DFT results

perovskite NdInO3, stress-free, space group Pnma, pseudocubic axes a ≤ b ≤ c, single domain at 0 K and fixed strain by r2SCAN+rVV10 with PBEsol's Born charges and ε∞ => lowest principal static permittivity 18.1, middle principal static permittivity 21.0, highest principal static permittivity 23.6
the gas-phase ion-pair formation e⁻ + CrOCl3 → CrCl3⁺ + O⁻ + e⁻ by B2GP-PLYP-D3(BJ)//ωB97X-D3(BJ) (remark: not checked against measurements; spin-contaminated) => thermochemical threshold energy at 0 K 12.30 eV
monoclinic ZrO2 (space group P21/c), La on Zr's site, charge +2, spin 3/2, about C1 symmetry by hybrid DFT (HSE06) (remark: a lower, rearranged state exists) => net spin on all the La atoms 0.04 electrons, net spin on all the O atoms 3.08 electrons, net spin on all the Zr atoms -0.12 electrons
V_O with added S near the a-SiO2/a-InGaZnO4 interface (model 2), within non-crystalline InGaZnO4, 1.2 Å from interface no. 1 by hybrid DFT (HSE06) (remark: one site in one model; includes a wider rearrangement of the stack; its depth differs with its charge; this method missed its lab check) => transition level above valence band of amorphous InGaZnO4 (+2/0) 1.50 eV
Hf(OtBu)4 adsorbed on amorphous HfO2 with 6.7 OH per nm², coverage 0.42 per nm², intact by rev-vdW-DF2//r2SCAN+rVV10 (remark: not checked against measurements; one small patch, and a learned potential made the glass) => adsorption energy (negative if bound) -1.82 eV
pristine Ru(0001), reaction HfCp(NMe2)3 → C11H22HfN3* + H* (by C-H scission; HfCp(NMe2)3 = (cyclopentadienyl)tris(dimethylamido)hafnium) at a full inhibitor layer of diethyl sulfide (bound by Et2S → C2H5S* + C2H5*; 2.5 per nm²), 1.57 nm² slab cell, gas phase at 10 Pa by transition-state theory on r2SCAN+rVV10 (remark: not checked against measurements; an unconfirmed saddle; assumes that the H is carried off; the inhibitors move aside, over an unknown barrier; with estimated vibrations) => log10 of the net rate per site in s⁻¹, ignoring competing reactions (150 °C) -8.7, log10 of the net rate per site in s⁻¹, ignoring competing reactions (250 °C) -8.4, log10 of the net rate per site in s⁻¹, ignoring competing reactions (350 °C) -8.1
zinc-blende GaAs (space group F-43m), Li on Ga's site, charge -2, no free-carrier scattering, 1e20 defects/cm³ by r2SCAN + T-matrix and Boltzmann transport (remark: this method missed its lab check on dopants that give free carriers; the defect's scattering is probably a little low; the change in the bonds probably reaches beyond the atoms calculated) => lattice thermal conductivity at 200 K 32.9 W/(m K), lattice thermal conductivity at 400 K 19.2 W/(m K), lattice thermal conductivity at 600 K 13.6 W/(m K)
MgAl2 (space group I41/amd), monocrystalline with (001) top facet, current flow in the plane of that facet and normal to [100], zero surface specularity by r2SCAN + a Boltzmann size-effect model (remark: not checked against measurements; its bulk resistivity comes from a calculation that missed its lab check) => square-wire resistivity at 295 K (5 nm wide) 18.7 μΩ cm, square-wire resistivity at 295 K (10 nm wide) 12.0 μΩ cm, square-wire resistivity at 295 K (20 nm wide) 8.61 μΩ cm
(Zn, Ta) co-doped layered hexagonal AlN with 4.17% Zn and 2.08% Ta on the cation sites, layers held flat, unstressed, disorder represented by a single Al45Zn2TaN48 quasirandom cell by r2SCAN+rVV10 => volume per cation site 19.69 Å³, c/a ratio 1.264
the gas-phase dissociative electron attachment e⁻ + NCl3 → NCl2⁻ (as loosely held pieces) + Cl by CCSD(T)//ωB97X-D3(BJ) (remark: not checked against measurements) => thermochemical threshold energy at 0 K -0.66 eV
wurtzite GaN with Lu on 8.33% of the cation sites, (0001) film at +3% biaxial strain, one quasi-random Ga44Lu4N48 cell by DFT (LDA) (remark: not checked against measurements) => lattice constant a 3.291 Å, lattice constant c 5.068 Å
the reaction SiCl2OC(CH3)(CHC(CH3)(O))* → acac* + SiCl2* on Si-terminated MnP-type RhSi(011) (axes b < a < c), acac: acetylacetonate by rev-vdW-DF2 (remark: not checked against measurements) => reaction energy (each species adsorbed separately) 0.34 eV
In-Ga-Zn oxide (amorphous, 3:2:1 metal atomic ratio), O atom (bonded to 3 In and 1 Ga; 3.35 Å from the defect) at interstitial H (charge -1; as a hydroxyl; nearest metals Zn at 2.5 Å, Ga at 2.5 Å, In at 2.7 Å, In at 2.8 Å and Ga at 3.0 Å) by HSE06 on r2SCAN geometries (remark: such values missed their lab check; a learned potential made the glass; metals trap two of the electrons, and in HSE06 such forms are almost never as stable as charge +1) => quadrupole coupling C_Q of ¹⁷O -1.81 MHz
the gas-phase dissociative electron attachment e⁻ + IrCp(C2H4) → Ir(C2H4) + Cp⁻ by PBE0-D3(BJ)//ωB97X-D3(BJ) (remark: not checked against measurements) => thermochemical threshold energy at 0 K 2.15 eV
Hf0.75Zr0.25O2, polar orthorhombic Pca21 structure, O sublattice 4.69% vacant with no charge compensation, unstressed, disorder represented by a single Hf24Zr8O61 quasirandom cell by hybrid DFT (HSE06) (remark: not checked against measurements) => Hill bulk modulus 210 GPa, Hill shear modulus 111 GPa
layered hexagonal (held flat) AlN with Yb on 4.17% of the cation sites, stress-free, one quasi-random Al46Yb2N48 cell by HSE06 on r2SCAN+rVV10 geometries (remark: not checked against measurements; 4f levels left out) => highest filled level relative to the wurtzite phase's (aligned at the anions) 1.25 eV, lowest empty level relative to the wurtzite phase's (aligned at the anions) 0.27 eV